Calculated properties

crystal, symmetry, functional, remark, energy of mixing from BiAs3S6 and BiP3S6 in the P21/m structure [meV/atom]
BiAs2PS6, Pm, PET-MAD-S 1.6+D3(BJ) (machine-learned potential), doubtful: the cell and its end members may not have kept one structure, 4.968